DFT results

1. vacuum-separated Hf0.5Zr0.5O2 (010) slab containing 6 cation planes and constructed from the non-centrosymmetric orthorhombic structure (space group Pca2_1), P_s along c, interleaved Hf and Zr atomic layers, double-sided H2O adsorption, 3 per side per 27 Å² cell: HSE06 on r2SCAN+rVV10 geometries (remark: not checked against measurements; some molecules are loosely bound and turn easily; sensitive to the arrangement of H; the k-mesh can miss a band edge) higher of the two faces' vacuum levels minus the valence band edge energy 7.27 eV, ionization energy of the surface with the lower vacuum level 7.21 eV, electron affinity of the surface with the higher vacuum level 1.51 eV, electron affinity E_ea of the termination with the lower vacuum energy 1.45 eV
2. unsupported (-111) nanosheet comprising 6 cationic layers of m-HfO2 (P21/c), with 2 H2O taken up on each face, doped with 2 N for O and 1 O vacancy per 44 Å² cell, dopants in the second cation layer: one-shot HSE06 on r2SCAN+rVV10 orbitals and geometries (remark: not checked against measurements; sensitive to the arrangement of H; the k-mesh can miss a band edge) IP (surface near the dopants) 7.05 eV, ionization energy at the surface far from the dopants 6.73 eV, electron affinity E_ea of the film face nearer the dopant atoms 2.50 eV, electron affinity of the far surface 2.18 eV, calculated E_gap (counting any surface states) 4.5 eV
3. vacuum-separated ZrO2 (010) slab containing 6 cation planes and constructed from the non-centrosymmetric orthorhombic structure (space group Pca2_1), Ps ∥ c, 2×1 supercell, clean faces, 1 Si-for-Zr substitution(s) per 54 Å², located in the middle layers: r2SCAN+rVV10 (remark: not checked against measurements; the k-mesh can miss a band edge) higher of the two faces' vacuum levels minus the valence band edge energy 8.04 eV, ionization energy of the surface with the lower vacuum level 7.95 eV, electron affinity of the surface with the higher vacuum level 4.32 eV, electron affinity E_ea of the termination with the lower vacuum energy 4.23 eV, calculated E_gap (counting any surface states) 3.7 eV
4. a free-standing (100) film of 6 cation layers cut from β (C2/m) Ga2O3, indexed on a 12.2 × 3.0 × 5.8 Å cell, 2×1 cell, bare, doped with 1 Al for Ga per 35 Å² cell, dopants in the second cation layer: one-shot HSE06 on r2SCAN+rVV10 orbitals and geometries (remark: not checked against measurements; the k-mesh can miss a band edge) IP (surface near the dopants) 8.18 eV, ionization energy at the surface far from the dopants 8.19 eV, electron affinity E_ea of the film face nearer the dopant atoms 4.08 eV, electron affinity of the far surface 4.08 eV, calculated E_gap (counting any surface states) 4.1 eV
5. unsupported (111) nanosheet comprising 6 cationic layers of m-Hf0.5Zr0.5O2 (P21/c), Hf and Zr in alternate planes, bare, doped with 1 Ge for Hf per 49 Å² cell, dopants in the second cation layer: one-shot HSE06 on r2SCAN+rVV10 orbitals and geometries (remark: not checked against measurements; the k-mesh can miss a band edge) IP (surface near the dopants) 7.87 eV, ionization energy at the surface far from the dopants 7.74 eV, electron affinity E_ea of the film face nearer the dopant atoms 2.56 eV, electron affinity of the far surface 2.44 eV, calculated E_gap (counting any surface states) 5.3 eV
6. a free-standing (001) film of 6 cation layers cut from brookite (Pbca) TiO2, indexed on a 9.2 × 5.4 × 5.1 Å cell, with 1 × (3 O replaced by 2 N) on each face per 50 Å² cell: r2SCAN+rVV10 (remark: not checked against measurements; the k-mesh can miss a band edge) mean ionization potential (IP) of the top and bottom surfaces 6.90 eV, electron affinity referenced to the mean vacuum level of the two surfaces 4.72 eV, calculated E_gap (counting any surface states) 2.2 eV
7. t-Hf0.5Zr0.5O2 (101) slab in vacuum (P42/nmc, 6 cation layers), indexed on a 3.6 × 3.6 × 5.2 Å cell, Hf/Zr in alternating planes, bare, 2 Ga_Hf + 1 V_O per 45 Å² cell, dopants in the middle layers: one-shot HSE06 on r2SCAN+rVV10 orbitals and geometries (remark: not checked against measurements; the doped film is only metastable; the k-mesh can miss a band edge) higher of the two faces' vacuum levels minus the valence band edge energy 7.88 eV, ionization energy of the surface with the lower vacuum level 7.78 eV, electron affinity of the surface with the higher vacuum level 2.88 eV, electron affinity E_ea of the termination with the lower vacuum energy 2.79 eV, calculated E_gap (counting any surface states) 5.0 eV